Computed values

| Crystal | Space group | Case | Functional | Remark | Result |
|---|---|---|---|---|---|
| ScGeSbS4 | R3m, No. 160 | - | rVV10 | doubtful | mean electron effective mass 0.92 electron masses |
| GaGeSb | P-3m1 | - | DFT-PBEsol | - | bulk modulus 54 GPa |
| SrSF | C2/m, No. 12 | - | SOGGA | - | transverse speed of sound in a polycrystal 2.720 km/s; elastic Debye temperature 338.7 K |
| CsInBr2 | R-3m, No. 166 | - | LAK | - | volume 43.7 Å³ per atom |
| NbNi5 | F-43m, No. 216 | - | DFT-PBEsol | - | Poisson's ratio (Hill average) 0.291; longitudinal speed of sound in a polycrystal 6.499 km/s; transverse speed of sound in a polycrystal 3.531 km/s; elastic Debye temperature 519.7 K |
| MgPb2Se3 | P-3m1, No. 164 | +1.2% biaxial strain in the (0001) plane | DFT (LDA) | - | mean electron effective mass 0.12 electron masses |
| BaSrS2O8 | P-3m1 | - | DFT-PBEsol | - | elastic constant C44 27.87 GPa; Poisson's ratio (Hill average) 0.330; longitudinal speed of sound in a polycrystal 4.779 km/s; transverse speed of sound in a polycrystal 2.409 km/s; elastic Debye temperature 314.4 K |
| NbV3O10 | P1 | - | DFT-HSE06 | - | formation energy -2.42 eV per atom |
| Ba2LaTaO6 | R-3, No. 148 | -2.4% biaxial strain in the (10-10) plane | DFT-PBEsol | - | energy relative to the unstrained cell 9.004 meV/atom; mean in-plane stress, positive in tension -4.287 GPa |
| SrMgCu2Zn2 | P-3m1, No. 164 | - | r2SCAN-L | - | density of states within about 0.2 eV of the Fermi level 0.447 states/eV per atom |
| InAl2As2Sb | Pm, No. 6 | - | DFT-r2SCAN | - | lattice constant a 7.325 Å; lattice constant b 4.213 Å; lattice constant c 10.33 Å; density 4.588 g/cm³; mean distance to the nearest neighbour 2.540 Å; β of the conventional cell 90.35 ° |
| YGe2NbO8 | I-4, No. 82 | - | DFT-PBEsol | - | long-wavelength refractive index (mean over directions) 2.305; birefringence (extraordinary less ordinary index) -0.103 |
| AgTl2TaO4 | Cm, No. 8 | - | TPSSh | - | calculated band gap 3.15 eV |
| Ni2CuGa | I4/mmm, No. 139 | - | DFT-r2SCAN | - | density of states within about 0.2 eV of the Fermi level 0.322 states/eV per atom; mean Fermi velocity 7.024 10⁵ m/s |
| LuAgZn2 | Fm-3m, No. 225 | - | HISS+SOC | - | density of states within about 0.2 eV of the Fermi level 0.299 states/eV per atom; mean Fermi velocity 8.103 10⁵ m/s |
| Ba2FeO3 | Immm | - | PBEsol+SOC | - | density of states within about 0.4 eV of the Fermi level 0.416 states/eV per atom; largest spin moment on one atom 2.917 μB; largest orbital moment on one atom, in size 0.083 μB |